dissociation of Ru(cyclo[C(CH₂CH₂)CHCHCHCHCH])(CHD)* into Ru(CHD)* and cyclo[C(CH₂CH₂)CHCHCHCHCH]* on the Ru(101̄5) surface, chd: 1,3-cyclohexadiene by harmonic transition-state theory on optB88-vdW//rev-vdW-DF2 (remark: the same calculation in rev-vdW-DF2 missed its lab check on barriers; a bond is so stretched that an adsorbate may be little more than its pieces; no saddle, and the path may rise further) => log10 of the forward rate constant in s⁻¹ (200 °C) 12.4, log10 of the forward rate constant in s⁻¹ (300 °C) 12.3, log10 of the forward rate constant in s⁻¹ (400 °C) 12.3